Computed values

| Crystal | Space group | System | Functional | Result |
|---|---|---|---|---|
| Os3FeZr2 | P63/mmc, No. 194 | - | GGA-PBE | volumetric mass density 13.72 g/cc; formation energy with respect to competing phases 10 meV/atom; E_coh 7.46 eV per atom; DOS at E_F 1.01 per eV per atom |
| PtYAs | P63/mmc, No. 194 | - | GGA-PBE | volumetric mass density 9.64 g/cc; formation energy with respect to competing phases 19 meV/atom; E_coh 5.44 eV per atom; DOS at E_F 0.32 per eV per atom |
| PtXeF6 | P-1 | - | r²SCAN+D4 | volumetric mass density 5.42 g/cc |
| CoSrGe2O6 | P63, No. 173 | - | r²SCAN+U | volumetric mass density 4.99 g/cc |
| NbMo2Si6 | I4/mmm | no spin | r²SCAN | volumetric mass density 6.08 g/cc; E_coh 5.53 eV per atom; DOS at E_F 0.195 per eV per atom |
| Ta2NiSe3S2 | Cmcm, No. 63 | - | r²SCAN+rVV10 | volumetric mass density 7.09 g/cc; formation energy with respect to competing phases 12 meV/atom; E_coh 5.41 eV per atom; DOS at E_F 0.19 per eV per atom |
| TlMn2AsTe | P4mm, No. 99 | - | r²SCAN | volumetric mass density 5.72 g/cc; E_coh 3.15 eV per atom |
| Li2NaN | Fm-3m, No. 225 | - | r²SCAN | volumetric mass density 2.24 g/cc; E_coh 2.29 eV per atom |